{"compound": "Tl₂CuAuSe₄", "space_group": "No. 82", "method": "r2SCAN+rVV10", "interband ε2 (0.5 eV)": 11, "interband ε2 (0.75 eV)": 15, "interband ε2 (1 eV)": 21, "interband ε2 (1.25 eV)": 15, "interband ε2 (1.5 eV)": 13, "interband ε2 (2 eV)": 8.1}
{"compound": "C₂₀H₁₆Cl₆N₄O₄", "space_group": "No. 2", "method": "r2SCAN+rVV10", "electron density of states mass [m_e]": 4.5, "effective density of conduction states at 300 K [per cm³]": 2.4e+20, "distance to the next conduction band [eV]": 0.75, "hole mass [m_e]": 7.7, "hole density of states mass [m_e]": 7.1, "effective density of valence states at 300 K [per cm³]": 4.7e+20}
{"compound": "NbP₂O₇ (niobium(IV) diphosphate)", "space_group": "No. 4", "method": "DFT (r2SCAN)", "mean Bader charge (Nb) [e]": 2.66, "mean Bader charge (P) [e]": 3.90, "mean Bader charge (O) [e]": -1.49}
{"compound": "ScPSe₂S₂", "space_group": "No. 2", "method": "r2SCAN+rVV10", "nearest neighbours (P–S) [Å]": 2.01, "nearest neighbours (P–Se) [Å]": 2.21, "nearest neighbours (Sc–S) [Å]": 2.55}
{"compound": "CsCdCo2Cl8", "space_group": "P-1", "method": "r2SCAN+U+rVV10", "magnetic moment [μB/atom]": 0.0}
{"compound": "Ca₃PtSn₃", "space_group": "No. 12", "method": "DFT (r2SCAN)", "volume [Å³/atom]": 27}
{"compound": "IrPd₁₂Pt₃", "space_group": "No. 123", "method": "DFT (r2SCAN)", "formation energy [eV/atom]": 0.0}
{"compound": "BaNdReN4", "space_group": "P21/m", "method": "DFT (r2SCAN)", "electron mass (along b) [m_e]": 0.83, "electron mass (at 3° from c) [m_e]": 0.93, "electron mass (at 3° from the normal to the bc plane) [m_e]": 7.5}